Computed values

Task: estimate the r²SCAN result for Y3Zn2 (space group P4/mbm, #127).
Answer: unscreened plasma frequency 2.27 eV, root-mean-square Fermi velocity 3.41 ×10⁵ m/s, product of electrical resistivity ρ and carrier mean free path λ 33.8 ×10⁻¹⁶ Ω m², minimum plasma energy ħω_p 1.63 eV, largest intraband plasma frequency 3.19 eV and ρλ product along the best axis 18.4 ×10⁻¹⁶ Ω m²